| formula | space group | case | functional | computed band-gap energy [eV] | measured |
|---|---|---|---|---|---|
| Pb2GeSSe2 | Imm2 | on the lattice of Pb2SnSSe2 | DFT (LDA) | 0.41 | - |
| SnCd3Se2Te2 | R3m | on the lattice of SnGe3Se2Te2 | DFT-HSE06 | 0.00 | - |
| ordered PdIn<sub>0.5</sub>Al<sub>0.5</sub> | Fm-3m | - | TPSS | 0.00 | - |
| Y4In3GaSe2 | Pm | - | DFT-PBEsol | 0.00 | - |
| K2MoO2S2 | C2/c | - | DFT-HSE06 | 3.09 | - |
| NbMgN<sub>2</sub> | R-3m | - | r²SCAN+SOC | 0.00 | - |
| SbSeCl | C2/m | +2% biaxial strain in the (100) plane | HISS+SOC | 1.59 | - |
| fluorite-type magnesium fluoride | - | - | evGW0@r²SCAN | 11.19 | MgF2 (P42/mnm): optical gap = 11.8 eV (single crystal) |